Calculated properties

- AlH2I adsorbed on the Al-terminated NiAl(100) surface: detailed balance with unit sticking on rev-vdW-DF2 (remark: this method missed its lab check on binding energies) log10 of the rate constant for desorption in s⁻¹ at 200 °C -12.3, log10 of the rate constant for desorption in s⁻¹ at 300 °C -7.1, log10 of the rate constant for desorption in s⁻¹ at 400 °C -3.5
- a-Ga-Zn-O (cation ratio Ga:Zn = 1:1), H atom (of a hydroxyl; nearest O at 1.015 and 1.55 Å; its O has Zn at 2.01 Å (which has 3 O), Ga at 2.03 Å (4 O), Zn at 2.07 Å (4 O)) at interstitial H (charge -1; as a hydroxyl; nearest metals Zn at 2.4 Å, Zn at 2.5 Å, Ga at 2.6 Å, Zn at 2.7 Å and Ga at 2.9 Å): r²SCAN (remark: such values missed their lab check, which had only other elements; a learned potential made the glass; metals trap two of the electrons) ²H C_Q 0.161 MHz, asymmetry parameter η of the electric field gradient tensor 0.03
- bond-breaking step (CH3)2NNH2* → CH3N(CH2)NH2* + hydrogen adatom on ruthenium (0001) with a preadsorbed CH2CHCH2 density of 2.9 nm⁻², surface cell area 1.02 nm²: RPBE//rev-vdW-DF2 (remark: the reactant is unbound in this method, so this means little) intrinsic activation energy of the surface step, from the adsorbed reactant 0.96 eV
- NiSi2 (Fm-3m), Ru diffusing by the vacancy mechanism, Ni-substitutional, in a pair with V_Ni, rich limits at Δμi = 0 or zero vacancy formation energy, whichever is reached first, without other compounds: optB86b-vdW on r2SCAN geometries (remark: the same calculation in r2SCAN missed its lab check; an upper bound; diffusion in real samples may be far faster) diffusion activation energy at the equilibrium vacancy concentration under Ni-rich conditions 5.86 eV, diffusion activation energy at the equilibrium vacancy concentration under Si-rich conditions 4.88 eV
- α-Al2O3 (R-3c), C on the O site adjacent to Ga on the Al site (CO–GaAl), lowest-energy configuration for each charge state: DD-r2SCAN (remark: not checked against measurements) (0/−) acceptor level above the valence band 4.64 eV, pressure coefficient of the (0/-1) charge transition level with respect to the valence band edge 9 meV/GPa, linear pressure coefficient of E_CBM − ε(0/-1) 42 meV/GPa
- reaction SiCH3* + H* → CH4* + Si* on Si-terminated tetragonal MoSi2(112) precovered with 14.5 O per nm², surface cell area 1.24 nm²: harmonic transition-state theory on RPBE//rev-vdW-DF2 (remark: the surface itself rearranges; the layer rearranges into a higher form than its reference, and a lower one may exist; the layer has a lower arrangement that the search missed; may include a further rebuilding of the surface) common logarithm of the rate constant of the back reaction in s⁻¹ per site, at 300 °C and unit coverages -6.2
- rutile TiO2 (110) with no adsorbates, reaction MeOH → OMe* + H* (dissociative adsorption), 1.15 nm² surface cell: transition-state theory on HSE06-D3(BJ)//r2SCAN+rVV10 (remark: r2SCAN+rVV10 missed its lab check on barriers; sensitive to the slab's thickness) log10(k/s⁻¹) from the adsorbed state at 100 °C 11.5, log10(k/s⁻¹) from the adsorbed state at 200 °C 11.7, log10(k/s⁻¹) from the adsorbed state at 300 °C 11.9, log10(k/s⁻¹) from the adsorbed state at 400 °C 12.0
- c-Si, Bi on a lattice site adjacent to an interstitial C atom (Bi_Si–C_i), net magnetization 0 μB (q = +1), 1 μB (q = 0), metastable geometry for q = 0: r²SCAN (remark: this method missed its lab check) (+/0) donor level above the valence band 0.36 eV, (+/0) donor level below the conduction band 0.41 eV
- ligand substitution in water (C4H5NO4²⁻ + [Ce(H2O)8]³⁺ ⇌ [Ce(C4H5NO4)(H2O)6]⁺ + 2 H2O), ligand, in any protonation state: iminodiacetate: PBE0-D3(BJ)/SMD//B3LYP-D4 with 12 explicit outer waters (remark: the same calculation in ωB97M-V/SMD missed its lab check; the method's mean absolute error on like measurements is 3.3 log units; a structure keeps a stray imaginary mode) lg K for complex formation at 25 °C 8.6
- La2O3(0001) (hexagonal, hydroxylated, 10.0 OH/nm²), Cl atom (in ClF, which has no bond to the surface; bonded to F; accepting an H bond from O) of reacted ClF3 (split into ClF2 (on La) and F (on La)), coverage 0.83 × 10¹⁴ cm⁻²: HSE06 ΔSCF on r2SCAN+rVV10 geometries (remark: not checked against measurements; one of several forms of this termination; the surface is metastable, as it has a lower form; other products may be lower; a little less sure, as it converged slowly) Cl 2p3/2 chemical shift referenced to the chlorine atom bonded to 3 F in the free ClF3 molecule -8.05 eV
- Al (Fm-3m), randomly distributed substitutional Cu on Al sites, 5.8 defects per 100 lattice sites, static lattice, directionally averaged: PBEsol + Kubo-Greenwood residual electrical resistivity 3.5 μΩ·cm, residual electrical resistivity normalized by defect concentration 0.61 μΩ cm per % of sites
- tetragonal rutile SnO2, S on the O site (SO), M_tot = 1 μ_B at q = +5, M_tot = 0 μ_B at q = +4: DD-r2SCAN (remark: one charge is never the lowest (negative U); the same atoms are lower as another defect; it has rearranged away from the named sites; an unsure charge correction; such barriers missed their lab check, and real ones can be far lower) classical thermal barrier for electron capture from the 1D configuration-coordinate model, starting charge state +5 0.39 eV, nonradiative electron capture barrier in the Marcus approximation, charge state +5 before capture 0.24 eV, classical barrier for hole capture at charge state +4 (configuration-coordinate diagram) 0.03 eV, nonradiative hole capture barrier in the Marcus approximation, charge state +4 before capture 0.03 eV
- TaTiN2 (I4_1/amd), Cd diffusing by the vacancy mechanism, ordered compound, not a random alloy, X_N–V_N pair (X = migrating atom): r²SCAN (remark: this method missed its lab check) activation energy of diffusion at a fixed vacancy concentration 2.10 eV
- Nb (Im-3m), substitutional-interstitial Ta-O pair (Ta on the Nb site), 108-site cell, d_pair = 5.07 Å, 1 host neighbor in common, CN(O–Nb) = 6: r²SCAN change in total relaxation volume on association of the two defects -0.1 Å³, maximum host-atom displacement 0.40 angstrom, QTAIM atomic charge q(Ta) -0.12 e, minimum Ta-Nb distance 2.85 angstrom, Ta off-site displacement 0.12 angstrom, QTAIM atomic charge q(O) -1.38 e
- third intermediate in the aqueous cleavage of the Si-Si bond of SiF3-Si(SiH3)2GeH3 (a cluster model of SiGe) by OH⁻, 3 further explicit waters, etchant at 1 mol/L, associative path; at this point: with the bond broken and a new group on the center: ωB97M-V/SMD//B3LYP-D4 IAO partial charge of the central Si 2.03 e, leaving-silicon IAO charge -0.45 e
- a-Ga-Zn-O (cation ratio Ga:Zn = 5:1), O atom (of those within 4 Å) whose 1s level changes most at interstitial H (charge -1): HSE06 ΔSCF on r2SCAN geometries (remark: not checked against measurements; a learned potential made the glass; some sites include a lasting rearrangement of the glass; most sites probably have a lower form) 1σ spread of the O 1s core-level binding-energy shift over 32 sites 0.53 eV
- O_i near the a-Al2O3/a-InGaZn4O7 interface, 0.3 Å into the amorphous Al2O3 from interface 2, bonded to 3 Al at charge 0, bonded to 3 Al at charge -2, Fermi level at the VBM of amorphous InGaZn4O7, against O2 molecules: HSE (remark: one site in one model; the defect moves or rebonds away from this site; not converged with the cell's size; not checked against measurements) formation energy, charge state -1 2.54 eV, formation energy, charge state -2 3.95 eV
- Ni(CH2CHCH2)2(ads) → Ni(CH2CHCH2)(CH2CCH2)(ads) + H(ads) on Ni-terminated δ-Ni2Si(100) (axes b < a < c): harmonic transition-state theory on r2SCAN+rVV10//rev-vdW-DF2 (remark: the same calculation in rev-vdW-DF2 missed its lab check on barriers) log10 of the rate constant of the forward reaction in s⁻¹ at 200 °C 3.9, log10 of the rate constant of the forward reaction in s⁻¹ at 300 °C 5.5, log10 of the rate constant of the forward reaction in s⁻¹ at 400 °C 6.6
- near-interface V_As at the cation-terminated In0.5Ga0.5As(001)/Al2O3 interface, at 2.0 Å into In0.5Ga0.5As off interface 1, the cation-terminated In0.5Ga0.5As (001) upper face bordering Al2O3, with bonds to 2 Ga and 2 In: HSE (remark: one site in one model; this method missed its lab check) isotropic 115In hyperfine parameter at the most spin-polarized atom in charge state 0 2314.3 MHz
- aqueous-phase silicon–nitrogen bond scission by H3PO4 with H3O⁺ participation in silicon oxynitride modeled as the Si(OSiH3)3-NHSiH3 cluster, associative route in 1 M pre-associated etchant with 3 extra explicit solvent waters: ωB97M-V/SMD//B3LYP-D4 (remark: this method missed its lab check; ωB97M-V's Si-N barriers are far below those from measured etch rates) free energy of activation ΔG_act (25 °C, max. rise from reactants or any prior minimum) 37.7 kJ/mol, log10 of the Eyring rate constant per bond (s⁻¹) at 25 °C and 1 M preassociated etchant 6.2
- an O vacancy with added S near the interface of amorphous HfO2 on amorphous InGaZnO4, 0.0 Å into the amorphous HfO2 from interface 1: HSE (remark: one site in one model; the defect moves or rebonds away from this site) total spin magnetic moment (q = +6) 0.00 μB, S–O bond length, the shortest bond of the S atom, in charge state +6 1.492 angstrom, Q(S) from IAO analysis, charge state +6 1.76 e
- hydroxylated α-cristobalite SiO2(101) with 4.9 single silanols per nm², reaction O-Mn(iPr-amd)* + NH3 → O-Mn(NH2)* + HiPr-amd (co-reactant's ligand exchange; following O-H* + Mn(iPr-amd)2 → O-Mn(iPr-amd)* + HiPr-amd; the grafted Mn is bonded to one O and one OH of the surface; iPr-amd = N,N'-diisopropylacetamidinato), 1.63 nm² surface cell: RPBE//r2SCAN+rVV10 (remark: not checked against measurements; other bonds change too) E(separated products) − E(separated reactants) -0.80 eV
- gaseous AlHMe, name: hydrido(methyl)aluminium: binary-encounter-Bethe (BEB) theory on G0W0 levels//ωB97X-D3(BJ) (remark: not checked against measurements) electron energy at which the ionization cross section peaks 57 eV
- clean InN(10-10), reaction NH3(g) → NH2* + H* (dissociative adsorption; NH2 goes to the In atom and H to the N atom) at two top atoms that face each other across a trough (bare In and bare N), 1.61 nm² cell: HSE06-D3(BJ)//r2SCAN+rVV10 (remark: r2SCAN+rVV10 missed its lab check on barriers) energy barrier measured from the adsorbed state 0.14 eV, apparent activation energy (TS relative to the separated reactants) -1.31 eV, reverse activation energy 0.38 eV
- an O vacancy near the interface of HfO2 on Si(001), 6.5 Å into the amorphous HfO2 from interface 1, the upper (001) face of Si against HfO2, total charge +2, reaction: H in the O vacancy + H on a nearby anion → the vacancy + H2: r²SCAN (remark: one path at one site in one model; the end was held apart, and is no minimum; the H2 is bound to the site; a doubtful saddle; no saddle lies above both ends; not checked against measurements) reverse activation energy 0.00 eV
- Ge-Ge bond cleavage by F⁻ in the germanium cluster model Ge(GeH3)(OH)2-GeH3 in water, associative pathway, 4 additional explicit waters, etchant concentration 1 mol/L: ωB97M-V/C-PCM//B3LYP-D4 (remark: this method missed its lab check) relative Gibbs energy of the pre-reactive complex (25 °C, separated reactants as zero) 16.5 kJ/mol, ΔG of TS1 for Ge-F bond formation at 25 °C with respect to the separate reactants 35.4 kJ/mol, ΔG for forming the first intermediate, an adduct, from the separate reactants at 25 °C 22.6 kJ/mol, relative Gibbs energy of TS2 (Ge-Ge cleavage, 25 °C, separated reactants = 0) 87.4 kJ/mol, Gibbs energy of the 2nd intermediate with respect to the infinitely separated reactants at 25 °C (bond ruptured, new group attached to the centre) 83.9 kJ/mol, free energy of the third activated complex (H transfer) relative to the sum of the individual reactant free energies at 25 °C 95.1 kJ/mol
- a-In–Ga–Zn–O with cation ratio In:Ga:Zn = 2:3:1, Ga atom (neighbours O at 1.84, 1.85 and 1.89 Å; H at 1.55 Å; nearest metal Ga at 3.00 Å; 1.55 Å from the defect) at an O vacancy holding two H (charge 0; as two H on metals; the missing O was bonded to 1 In and 2 Ga; nearest metals In at 1.9 Å, Ga at 2.0 Å, Ga at 2.5 Å, Ga at 3.2 Å and Ga at 3.6 Å): r2SCAN ΔSCF (remark: not checked against measurements; a learned potential made the glass; includes a lasting rearrangement of the glass) core-electron binding energy shift ΔCEBE of Ga 2p from the Ga mean in the defect-free film 0.03 eV
- gas-phase ligand exchange Ir(Me-amd)(CO)2 + SiH3N(CH3)2 → Ir(N(CH3)2)(CO)2 + SiH3N(C(CH3)(NCH3))(CH3), Me-amd: N,N'-dimethylacetamidinate: r2SCAN-D4//ωB97X-D3(BJ) (remark: not checked against measurements; a far lower saddle may exist) 298 K enthalpy of the transition structure for elementary step 2 of 2 on the singlet PES relative to infinitely separated reactants 63.9 kJ/mol
- gaseous P(NMe2)3, name: tris(dimethylamino)phosphine: binary-encounter-Bethe (BEB) theory on G0W0 levels//ωB97X-D3(BJ) (remark: not checked against measurements) electron energy at which the ionization cross section peaks 72 eV
- beta-Ga2O3 (C2/m), S on O's site next to a vacancy of O, on the O site with 3 Ga neighbours at a mean 1.91 Å and the O site with 4 Ga neighbours at a mean 2.01 Å, net spin 1 μB at charge +3 and 0 μB at charge +2: HSE (remark: one charge is never the lowest (negative U); the same atoms are lower as another defect; the pair isn't bound at some charges; the host also self-traps holes; such energies were too low in their lab check) vertical hole photoionization energy of the defect in charge state +3 1.86 eV
- bare (100) face of Si0.5Ge0.5 reconstructed into a p(2×2) pattern of tilted dimers, one impact of a neutral 35 eV Ar atom, impact along the surface normal, aimed at 0.1 Å from the centre of the broadest gap between the top-lying atoms, b = 0.51 Å relative to Ge 2.9 Å below the top and b = 1.52 Å relative to Ge 4.3 Å below the top, slab at 0 K, depths from the host's highest atom, sign negative above it: r2SCAN molecular dynamics (remark: one trajectory, not a mean) distance between the projectile and the closest atom at time 33.8 fs 1.51 angstrom, distance between the projectile and the closest atom at time 35.4 fs 1.54 angstrom, distance between the projectile and the closest atom at time 64.6 fs 2.01 angstrom, distance between the projectile and the closest atom at time 102.1 fs 3.05 angstrom, distance between the projectile and the closest atom at time 123.3 fs 3.35 angstrom, distance between the projectile and the closest atom at time 154.6 fs 4.30 angstrom
- Si dangling bond (three O back-bonds) near the interface of nitrided SiO2 on Si0.75Ge0.25(110), the Si0.75Ge0.25 being strained to Si, 6.1 Å into the amorphous SiO2 from interface 1, total charge 0, reaction: Si• + HF → Si-F + H: HISS (remark: one path at one site in one model; not checked against measurements) reaction energy from isolated reactants to isolated products -1.12 eV